Calculated properties

According to PBEsol, MgCd2Hg2Se5 (space group I-4m2, #119) (+1.6% biaxial (001) strain at constant perpendicular cell length) has an E(ε) − E(0) of 4.356 meV/atom and a mean biaxial stress (tension positive) of 1.616 GPa.
At the MACE-MPA-0+D3(BJ) (machine-learned potential) level, Os2Sb2TeS (space group P-1, #2) (-3.6% uniaxial strain parallel to [010]) shows an E(ε) − E(0) of 16.85 meV/atom and a uniaxial tensile stress (negative in compression) of -7.424 GPa.
At the SevenNet-l3i5 (machine-learned potential) level, MnAl2TiO6 (space group R3, #146) (biaxially strained by -0.5% in the (0001) plane) (remark: not the ground state) shows an E(ε) − E(0) of 0.661 meV/atom and a mean biaxial stress (tension positive) of -2.172 GPa.
At the r²SCAN level, Pb4SSe2Te (space group C2/m) (+1.5% biaxial strain in the (001) plane, other dimensions held) shows an E(ε) − E(0) of 4.941 meV/atom and a mean biaxial stress (tension positive) of 1.737 GPa.
According to PET-OMat-S (machine-learned potential), RuIrNi2Al4 (space group Pmm2, #25) (biaxially strained by +1.5% in the (001) plane) has an E(ε) − E(0) of 5.972 meV/atom and a mean biaxial stress (tension positive) of 4.787 GPa.
According to rev-vdW-DF2, PdO2F2 (space group P-1) (+0.8% biaxial strain in the (100) plane) has an E(ε) − E(0) of 0.299 meV/atom and a mean biaxial stress (tension positive) of 0.757 GPa.
According to PET-OMat-S+D3(BJ) (machine-learned potential), antiperovskite Ti3InN (biaxially strained by +2.4% in the (111) plane) has an E(ε) − E(0) of 10.30 meV/atom and a mean biaxial stress (tension positive) of 4.751 GPa.
According to SevenNet-l3i5 (machine-learned potential), NaYSSe (space group R3m) (+1.5% shear strain between [0001] and [1-100]) has an E(ε) − E(0) of 0.298 meV/atom and a shear stress σ_s of 0.261 GPa.
At the PBEsol level, InGa5B2P8 (space group R3m, #160) (+0.8% uniaxial strain parallel to [0001]) shows an E(ε) − E(0) of 0.636 meV/atom and a uniaxial tensile stress (negative in compression) of 1.540 GPa.
According to r²SCAN, Mg2SnO4 (space group C2/m) (-0.75% uniaxial strain along [100]) has an E(ε) − E(0) of 0.424 meV/atom and a uniaxial tensile stress (negative in compression) of -1.361 GPa.
According to rev-vdW-DF2, AuAsS (space group Pca21) (+3% biaxial strain in the (001) plane, other dimensions held) (remark: doubtful: two programs disagree under rev-vdW-DF2) has an E(ε) − E(0) of 13.16 meV/atom.
At the r²SCAN+D3(BJ) level, GeAsSe (space group Pnna, #52) (biaxially strained by +2.25% in the (001) plane) shows an E(ε) − E(0) of 7.322 meV/atom and a mean biaxial stress (tension positive) of 2.017 GPa.